When an In atom (bonded to 5 O at 2.08 to 2.42 Å) in amorphous mixed oxide of indium, gallium and zinc in the atomic proportions 2:1:3 (non-defective cell, melt-quench realization 4) is calculated with HSE06 on r²SCAN geometries (remark: such values missed their lab check, which had only other elements; a learned potential made the glass), the quadrupole coupling C_Q of ¹¹⁵In is 279 MHz. When an In atom (bonded to 6 O; 2.66 Å from the defect) at interstitial H (charge +1; as a hydroxyl; nearest metals Zn at 2.6 Å, In at 2.6 Å, Ga at 2.6 Å, In at 2.7 Å and Zn at 2.8 Å) in non-crystalline InGaZnO4 is calculated with r²SCAN (remark: such values missed their lab check, which had only other elements; a learned potential made the glass; includes a lasting rearrangement of the glass; the sign means little, as η is near 1), the quadrupole coupling C_Q of ¹¹⁵In is -120 MHz and the field-gradient asymmetry η is 0.97. When an In atom (bonded to 5 O and 1 H; to 6 O without the defect; 2.32 Å from the defect) at an O vacancy holding one H (charge +1; as H on metal; the missing O was bonded to 2 In and 1 Ga; nearest metals Ga at 2.0 Å, In at 2.3 Å, In at 2.7 Å, Zn at 3.7 Å and Ga at 3.8 Å) in amorphous mixed oxide of indium, gallium and zinc in the atomic proportions 10:1:1 is calculated with LAK on r²SCAN geometries (remark: such values missed their lab check, which had only other elements; a learned potential made the glass), the quadrupole coupling C_Q of ¹¹⁵In is 338 MHz. When an In atom (bonded to 5 O at 2.07 to 2.53 Å) in a-In-Ga-O (cation ratio In:Ga = 2:1) (non-defective cell, melt-quench realization 4) is calculated with HSE06 on r²SCAN geometries (remark: such values missed their lab check, which had only other elements; a learned potential made the glass), the quadrupole coupling C_Q of ¹¹⁵In is 148 MHz. When an In atom (bonded to 6 O at 2.08 to 2.59 Å) in amorphous mixed oxide of indium, gallium and zinc in the atomic proportions 3:1:1 (non-defective cell, melt-quench realization 8) is calculated with r²SCAN (remark: such values missed their lab check, which had only other elements; a learned potential made the glass), the quadrupole coupling C_Q of ¹¹⁵In is 213 MHz and the field-gradient asymmetry η is 0.45. When an In atom (bonded to 5 O; 3.52 Å from the defect) at an O vacancy holding one H (charge -1; as H on metal; the missing O was bonded to 3 In; nearest metals In at 1.8 Å, In at 2.0 Å, In at 3.0 Å, In at 3.5 Å and Zn at 3.5 Å) in a-In-Zn-O (cation ratio In:Zn = 2:1) is calculated with r²SCAN (remark: such values missed their lab check, which had only other elements; a learned potential made the glass; it may ionize in a larger cell; metals trap two of the electrons, and in HSE06 such forms are almost never as stable as charge +1; includes a lasting rearrangement of the glass), the quadrupole coupling C_Q of ¹¹⁵In is -184 MHz and the field-gradient asymmetry η is 0.21. When an In atom (bonded to 6 O at 2.03 to 2.42 Å) in amorphous mixed oxide of indium, gallium and zinc in the atomic proportions 2:1:1 (non-defective cell, melt-quench realization 8) is calculated with r²SCAN (remark: such values missed their lab check, which had only other elements; a learned potential made the glass; the sign means little, as η is near 1), the quadrupole coupling C_Q of ¹¹⁵In is -344 MHz and the field-gradient asymmetry η is 0.95. We ran HSE06 on r²SCAN geometries on an In atom (with a share of the trapped electrons; neighbours O at 2.12, 2.20, 2.25, 2.40 and 2.59 Å; nearest metal In at 2.70 Å; 2.92 Å from the defect) at interstitial H (charge -1; as a hydroxyl; nearest metals Ga at 2.3 Å, Ga at 2.6 Å, In at 2.6 Å, In at 2.9 Å and Ga at 3.1 Å) in a-In-Ga-O (cation ratio In:Ga = 1:1) (remark: such values missed their lab check, which had only other elements; a learned potential made the glass; metals trap two of the electrons, and in HSE06 such forms are almost never as stable as charge +1; includes a lasting rearrangement of the glass) and found that its quadrupole coupling C_Q of ¹¹⁵In is -321 MHz and its field-gradient asymmetry η is 0.18. We ran r²SCAN on an In atom (bonded to 6 O; to 7 O without the defect; 2.39 Å from the defect) at interstitial H (charge +1; as a hydroxyl; nearest metals Zn at 2.3 Å, In at 2.4 Å, Ga at 2.6 Å, In at 2.6 Å and Ga at 2.8 Å) in amorphous mixed oxide of indium, gallium and zinc in the atomic proportions 1:2:1 (remark: such values missed their lab check, which had only other elements; a learned potential made the glass) and found that its quadrupole coupling C_Q of ¹¹⁵In is -115 MHz and its field-gradient asymmetry η is 0.23. We ran LAK on r²SCAN geometries on an In atom (bonded to 6 O; 3.40 Å from the defect) at interstitial H (charge -1; as H on metal; nearest metals In at 1.9 Å, In at 2.0 Å, In at 2.8 Å, Zn at 3.0 Å and In at 3.2 Å) in a-In-Zn-O (cation ratio In:Zn = 5:1) (remark: such values missed their lab check, which had only other elements; a learned potential made the glass; usually not the lowest form at this charge; includes a lasting rearrangement of the glass; the sign means little, as η is near 1) and found that its quadrupole coupling C_Q of ¹¹⁵In is 197 MHz. We ran LAK on r²SCAN geometries on an In atom (bonded to 6 O; 2.78 Å from the defect) at an O vacancy (charge +2; the missing O was bonded to 4 In; nearest metals In at 2.2 Å, In at 2.6 Å, In at 2.7 Å, In at 2.8 Å and In at 3.6 Å) in non-crystalline In2O3 (remark: such values missed their lab check, which had only other elements; a learned potential made the glass; includes a lasting rearrangement of the glass) and found that its quadrupole coupling C_Q of ¹¹⁵In is 180 MHz. We ran HSE06 on r²SCAN geometries on an In atom (bonded to 6 O; 3.65 Å from the defect) at an O vacancy holding two H (charge 0; as two H on metals; the missing O was bonded to 2 In and 2 Zn; nearest metals Zn at 2.0 Å, In at 2.1 Å, Zn at 2.5 Å, In at 2.7 Å and In at 3.4 Å) in amorphous In-Zn oxide (In:Zn = 1:1) (remark: such values missed their lab check, which had only other elements; a learned potential made the glass; the structure isn't a minimum in HSE06) and found that its quadrupole coupling C_Q of ¹¹⁵In is 107 MHz. We ran HSE06 on r²SCAN geometries on an In atom (bonded to 5 O at 2.09 to 2.23 Å) in a-In-Ga-O (cation ratio In:Ga = 3:1) (non-defective cell, melt-quench realization 5) (remark: such values missed their lab check, which had only other elements; a learned potential made the glass) and found that its quadrupole coupling C_Q of ¹¹⁵In is 128 MHz. We ran HSE06 on r²SCAN geometries on an In atom (bonded to 5 O at 2.02 to 2.20 Å) in amorphous mixed oxide of indium, gallium and zinc in the atomic proportions 1:3:6 (non-defective cell, melt-quench realization 7) (remark: such values missed their lab check, which had only other elements; a learned potential made the glass) and found that its quadrupole coupling C_Q of ¹¹⁵In is 176 MHz. When an In atom (with a share of the trapped electrons; neighbours O at 2.16, 2.20, 2.28 and 2.30 Å; nearest metal Zn at 2.80 Å; 1.94 Å from the defect) at an O vacancy (charge 0; the missing O was bonded to 2 In and 2 Zn; nearest metals Zn at 1.5 Å, In at 1.9 Å, In at 2.0 Å, Zn at 2.9 Å and Zn at 3.5 Å) in amorphous mixed oxide of indium, gallium and zinc in the atomic proportions 5:1:3 is calculated with LAK on r²SCAN geometries (remark: such values missed their lab check, which had only other elements; a learned potential made the glass; the structure isn't a minimum in HSE06), the quadrupole coupling C_Q of ¹¹⁵In is -217 MHz and the field-gradient asymmetry η is 0.58. When an In atom (bonded to 5 O; 3.99 Å from the defect) at an O vacancy holding two H (charge 0; as two H on metals; the missing O was bonded to 4 Zn; nearest metals Zn at 1.9 Å, Zn at 1.9 Å, Zn at 1.9 Å, Zn at 2.2 Å and Ga at 3.5 Å) in amorphous In-Ga-Zn oxide (In:Ga:Zn = 5:1:6) is calculated with r²SCAN (remark: such values missed their lab check, which had only other elements; a learned potential made the glass), the quadrupole coupling C_Q of ¹¹⁵In is 201 MHz and the field-gradient asymmetry η is 0.79. We ran r²SCAN on an In atom (bonded to 6 O at 2.03 to 2.39 Å) in amorphous In-Ga-Zn oxide (In:Ga:Zn = 4:1:1) (defect-free, quenched sample 6) (remark: such values missed their lab check, which had only other elements; a learned potential made the glass) and found that its quadrupole coupling C_Q of ¹¹⁵In is -361 MHz and its field-gradient asymmetry η is 0.45. We ran r²SCAN on an In atom (bonded to 5 O and 1 H; to 5 O without the defect; 2.17 Å from the defect) at an O vacancy with one H 3.0 Å away (charge -1; as H on metal; the missing O was bonded to 3 Ga; the metals nearest to the vacant site are Ga at 1.4 Å, Ga at 1.7 Å, Ga at 2.2 Å, Ga at 3.5 Å and Ga at 3.5 Å) in a-In-Ga-O (cation ratio In:Ga = 1:5) (remark: such values missed their lab check, which had only other elements; a learned potential made the glass; metals trap two of the electrons, and in HSE06 such forms are almost never as stable as charge +1; includes a lasting rearrangement of the glass) and found that its quadrupole coupling C_Q of ¹¹⁵In is 219 MHz and its field-gradient asymmetry η is 0.65. We ran HSE06 on r²SCAN geometries on an In atom (bonded to 5 O; 3.83 Å from the defect) at interstitial H (charge -1; as a hydroxyl; nearest metals Zn at 2.4 Å, In at 2.7 Å, In at 2.8 Å, In at 2.8 Å and Ga at 3.4 Å) in amorphous mixed oxide of indium, gallium and zinc in the atomic proportions 4:2:3 (remark: such values missed their lab check, which had only other elements; a learned potential made the glass; it may ionize in a larger cell; metals trap two of the electrons, and in HSE06 such forms are almost never as stable as charge +1; includes a lasting rearrangement of the glass) and found that its quadrupole coupling C_Q of ¹¹⁵In is 179 MHz. When an In atom (bonded to 6 O at 2.11 to 2.29 Å) in amorphous mixed oxide of indium, gallium and zinc in the atomic proportions 3:2:1 (non-defective cell, melt-quench realization 3) is calculated with HSE06 on r²SCAN geometries (remark: such values missed their lab check, which had only other elements; a learned potential made the glass; the sign means little, as η is near 1), the quadrupole coupling C_Q of ¹¹⁵In is 142 MHz. When an In atom (bonded to 5 O; to 6 O without the defect; 2.31 Å from the defect) at an O vacancy (charge +2; the missing O was bonded to 2 In, 1 Ga and 1 Zn; nearest metals In at 2.1 Å, Ga at 2.2 Å, In at 2.3 Å, Zn at 2.6 Å and In at 3.2 Å) in amorphous mixed oxide of indium, gallium and zinc in the atomic proportions 2:3:1 is calculated with HSE06 on r²SCAN geometries (remark: such values missed their lab check, which had only other elements; a learned potential made the glass), the quadrupole coupling C_Q of ¹¹⁵In is -155 MHz.